Computed values

crystal & space group & method & result \\
\hline
tetragonal Nb2RhPt & P4/mmm & r2SCAN & bulk modulus 244 GPa \\
hexagonal SrPdBi & P63/mmc & r²SCAN+rVV10 & plasma frequency 4.25 eV; rms Fermi velocity 4.48 ×10⁵ m/s; resistivity times mean free path 16.0 ×10⁻¹⁶ Ω m²; lowest plasma frequency 1.99 eV; highest plasma frequency 5.01 eV; resistivity times mean free path along best axis 12.8 ×10⁻¹⁶ Ω m² \\